DFT results

| formula | space group | system | theory | remark | result | experiment |
|---|---|---|---|---|---|---|
| Bi4SiSe7 | P-3m1 | Se on Si's site | a hydrogen-like model (on r2SCAN+rVV10's band mass) | a hydrogen-like estimate | donor ionisation energy E_C − E_D calculated with DD-RSH-CAM 0.00 eV; deepest defect level from the nearest band edge (DD-RSH-CAM) 0.00 eV | - |
| trigonal ordered Mg0.2Hg0.8Te | P3m1, trigonal | (11-22)-oriented surface | r2SCAN+rVV10 | - | surface energy 0.3 J/m² | - |
| monoclinic Ta11WSi24 | C2, monoclinic | - | r²SCAN | - | atomic volume 14 Å³/atom | - |
| rhombohedral Pt11GaS24 | R-3, rhombohedral | - | rev-vdW-DF2 | - | calculated band gap 0.0 eV | - |
| Pt2Mo-type MoNi2 | - | - | GGA-PBEsol | - | ρ_calc 9.94 g/cm³; energy relative to competing phases 2 meV atom⁻¹; Fermi-level density of states 0.72 per eV per atom | - |
| cubic Ti6PtZn | Pm-3, cubic | - | r²SCAN | - | maximum local magnetic moment 0.36 μ_B; net magnetization 0.00 T; absolute value of the spin polarization at E_F 0.00 %; min(E_non-FM) − E_FM -5 meV per magnetic atom | - |
| cristobalite silica | P41212, tetragonal | - | r2SCAN+rVV10 | - | enthalpy of formation -3.0 eV atom⁻¹ | formation enthalpy = -909.5 kJ/mol (α-cristobalite, 298 K) |
| rhombohedral CuGePS | R3m, rhombohedral | (11-20)-oriented surface, sites: 1 | RPA, on RPBE's structures | - | ΔE_H* (RPA) -0.14 eV | - |
| triclinic LaNb2O6 | P-1, triclinic | - | r²SCAN | - | elongation of the Wulff shape 1.42; flatness of the equilibrium crystal shape 1.044; area fraction of the dominant facet family in the Wulff shape 20 %; Wulff-averaged surface energy 0.87 J/m²; formation energy E_f of 5 nm NPs -3.060 eV atom⁻¹; Wulff shape sphericity Ψ 0.90 | - |
| monoclinic AgPbCuTe3 | P21/m, monoclinic | (001)-oriented surface | RPBE | relaxed again to a c axis 8% longer than its try's | RPBE ΔE_ads(*H) 0.154 eV | - |
| tetragonal LaPd2P2 | I4/mmm, tetragonal | (103)-oriented surface | the study of adsorption in HSE06+D4 (starting from r2SCAN's structures) | - | adsorption energy ΔE_H calculated with HSE06+D4 -0.37 eV; CO adsorption energy (HSE06+D4) -0.61 eV; HSE06+D4 adsorption energy difference ΔE_H* − ΔE_CO* 0.24 eV | - |
| orthorhombic Nb2N (diniobium nitride) | Pnma, orthorhombic | spin-paired calculation | r²SCAN | - | enthalpy of formation -1.0 eV atom⁻¹ | Nb2N (phase not stated): formation enthalpy = -248.6 kJ/mol (298 K) |